Computed values

ordered In0.5Al0.5N in Cm, +3.6% [010] uniaxial strain
functional: DFT (r2SCAN)
calculated band gap: 1.55 eV
measured: In0.5Al0.5N (alloy, wurtzite, P63mc): optical gap 2.56 eV (film, sputtered on sapphire, degenerate n-type 10^20-10^21 cm-3, Burstein-Moss shifted)

Sn5Si9 in R3m
functional: MACE-MPA-0 (machine-learned potential)
shear modulus (Hill average): 27.70 GPa
Young's modulus (Hill average): 73.66 GPa
elastic constant C11: 113.0 GPa
elastic constant C12: 54.88 GPa
elastic constant C13: 47.78 GPa
elastic constant C33: 121.7 GPa

MgGeN2 in P3m1, +1.5% [0001] uniaxial strain
functional: MACE-MPA-0 (machine-learned potential)
remark: without LO-TO splitting
top optical phonon: 776 cm⁻¹

AlIn3P2As2 in Pm
functional: DFT-PBEsol
energy of formation: -0.25 eV per atom

NiCoFe4 in Pm
functional: MEAM (force field)
volume: 11.6 Å³ per atom

CuMg5O6 in P2/m
functional: RPBE
density of states within about 0.4 eV of the Fermi level: 0.201 states/eV per atom
spin polarisation near the Fermi level: -84.14 %
largest spin moment on one atom: 0.578 μB

Nb4ZrC2N3 in P-6m2
functional: DFT-PBEsol
volume: 11.2 Å³ per atom

Zn2HgCdS4 in P3m1, +3% (0001) biaxial strain, out-of-plane dimension fixed
functional: DFT-PBEsol
mean electron mass: 0.09 electron masses